Calculated properties

[GGA-PBEsol] BaAgCuSb2 (P4/nmm, #129), (100) facet, 7.1 Å film: density of states within about 0.2 eV of the Fermi level = 0.443 states/eV per atom
[r²SCAN] Pt8Ge (I4/mmm, #139), (001) facet, 4.0 Å film (remark: doubtful): density of states within about 0.2 eV of the Fermi level = 1.260 states/eV per atom
[r²SCAN] HfZr2 (P6/mmm): density of states within about 0.2 eV of the Fermi level = 0.707 states/eV per atom, mean Fermi velocity = 3.769 10⁵ m/s
[HSE] Ta4W3 (Cm, #8), (010) facet, 6.4 Å film: density of states within about 0.2 eV of the Fermi level = 0.747 states/eV per atom